First-principles data

Within PBE, ordered Hf0.25Ti0.75O2 in C2/m (uniaxial strain ε = -3% along [010]) is found to have a hole effective mass (harmonic mean over directions) of 4.243 m₀.
tetragonal WO3 in P4/nmm was studied in AM05, where its computed band gap equals 0.38 eV. Experimentally, WO3 (monoclinic, P21/c) has a band gap of 2.8 eV.
MnCoNi2 in Pmmm (-0.8% uniaxial strain along [100]) was studied in PBEsol, where its near-Fermi-level density of states (DOS, window half-width ≈ 0.4 eV) equals 1.280 states/eV per atom, its highest spin magnetic moment among all atomic sites equals 2.827 μB, its E(ε) − E(0) equals 0.644 meV per atom and its uniaxial normal stress (compression negative) equals -2.323 GPa.
InBAsSb in Pmm2 was studied in PBEsol, where its lowest ω_opt(Γ) (< 0 if imaginary) equals 41.47 cm^-1.
Within PET-MAD-S 1.6 (machine-learned potential), Ru4Ge3Si in R3 (-2% biaxial strain in the (11-20) plane) is found to have an E(ε) − E(0) of 10.63 meV per atom and a mean in-plane stress σ_∥ (positive = tensile) of -6.156 GPa.
HgSiNP in P3m1 (uniaxial strain ε = +0.75% along [11-20]) was studied in PBE (remark: without LO-TO splitting), where its highest optical phonon frequency at Γ equals 913 cm^-1.
Within AM05, PbNbO3 in Pm-3m (at the lattice parameters of PbTiO3) is found to have a near-Fermi-level density of states (DOS, window half-width ≈ 0.2 eV) of 0.355 states/eV per atom.
Within PBEsol, KCu4Se3 in P4/mmm (+1.2% uniaxial strain along [100]) is found to have a volume of 18.9 Å³ per atom.
Within EAM (force field), NiAg in R-3m (ε = +1.5% along [0001], all other strain components zero) is found to have a lowest ω_opt(Γ) (< 0 if imaginary) of 88.60 cm^-1.
Cd3InAlO6 in R3m was studied in SevenNet-0 (machine-learned potential), where its formation enthalpy equals -1.38 eV per atom.
WMo3S3Te5 in Pm (at 1 GPa) was studied in PBE0@PBE, where its computed band gap equals 1.73 eV.
SiC in P3m1 (biaxial ε_∥ = -1.2%, (10-10) plane) was studied in PBEsol, where its c equals 12.44 Å, its calculated density equals 3.287 g/cm3, its ⟨d_NN⟩ equals 1.871 Å, its minimum first-shell coordination distance d_min of C equals 1.870 Å, its longest center-to-vertex distance in the C coordination polyhedron equals 1.881 Å and its strain perpendicular to the (10-10) plane equals 0.435 %. In the lab, unstrained SiC (phase not stated) shows a density of 3.21 g/cm³ (300 K).
Within PBE, YInN2 in P4/mmm (remark: doubtful) is found to have a near-Fermi-level density of states (DOS, window half-width ≈ 0.2 eV) of 0.031 states/eV per atom.
Within PBEsol, Au2AgSn in P-6m2 is found to have an elastic constant C44 of 28.26 GPa, a direction-averaged ω_p of 7.058 eV, an ab-plane unscreened plasma frequency of 7.317 eV, an unscreened plasma frequency along c of 6.509 eV, a ⟨ρλ⟩ (orientational average) of 9.500 10⁻¹⁶ Ω m² and a ρ_0λ within the basal plane of 9.414 10⁻¹⁶ Ω m².
TaVMoO8 in Cm (at 5 GPa) was studied in PBEsol, where its volume equals 12.9 Å³ per atom.
Within PBEsol, a free-standing 2D crystal of ordered Sn0.5Ge0.5HfO3 (biaxially strained in plane by +0.5%) (remark: doubtful) is found to have an E_vac − E_CBM of 2.79 eV.
Within PBEsol, ordered Zr0.5Ti0.5O2 in Pc (at the lattice parameters of HfZrO4) (remark: doubtful) is found to have a hole effective mass (harmonic mean over directions) of 2.558 m₀.
Within MS2, TaWCo6 in P-6m2 is found to have a near-Fermi-level density of states (DOS, window half-width ≈ 0.2 eV) of 0.837 states/eV per atom.
Within PET-OMAD-S (machine-learned potential), Mg2CdIn2SiO8 in Cm (biaxial ε_∥ = +1.6%, (001) plane) is found to have an E(ε) − E(0) of 4.003 meV per atom and a mean in-plane stress σ_∥ (positive = tensile) of 3.358 GPa.
Within LDA, ordered Sn0.25Si0.75C in P-43m is found to have an ε_s of 11.5.
ordered Hf1.5Zr1.5N2 in C2/m (uniaxial strain ε = +3% along [001]) was studied in PET-OMAD-S (machine-learned potential), where its volume equals 14.1 Å³ per atom.
Within LDA, ordered WSe0.5Te1.5 in Pm is found to have a near-Fermi-level density of states (DOS, window half-width ≈ 0.4 eV) of 0.270 states/eV per atom.
Y3InN4 in R-3m was studied in SevenNet-l3i5 (machine-learned potential), where its volume equals 14.4 Å³ per atom.
Within r2SCAN+D3(BJ), NaHgP in P6_3mc is found to have a B_0 of 34 GPa.
Within PBE0@PBE, lonsdaleite (C) in P63/mmc (+0.8% biaxial strain in the (0001) plane) is found to have a computed band gap of 5.11 eV. When unstrained C (diamond, Fd-3m) is measured, the band gap is 5.5 eV (298 K).
trigonal Se in P3_221 (pressurized to 6 GPa) was studied in r2SCAN+D3(BJ), where its computed band gap equals 0.38 eV. As measured, Se (P3121) at ambient pressure has a band gap of 1.8 eV (0 K).
Mo4SSe7 in Pm (-1.5% biaxial strain in the (001) plane) was studied in PBE+D3(BJ) (remark: doubtful), where its average electron effective mass equals 0.47 m₀.
ScAlCO in P6_3mc was studied in PBEsol, where its lowest ω_opt(Γ) (< 0 if imaginary) equals 121.6 cm^-1.
Within HSE06@PBE, Si in P43212 is found to have a computed direct gap E_g,dir of 2.038 eV. When Si (Fd-3m) is measured, the smallest direct gap is 3.5 eV (approximate value).
A sheet of MoSeTe (-1.5% biaxial strain in its plane) was studied in AM05 (remark: doubtful: so small a gap may close between the k-points), where its computed band gap equals 0.03 eV.
In2BPSb2 in P3m1 was studied in PBE, where its formation enthalpy equals 0.22 eV per atom.
Within MACE-MPA-0 (machine-learned potential), Ba3HfPb2O9 in P4/mmm is found to have a B_0 of 118 GPa.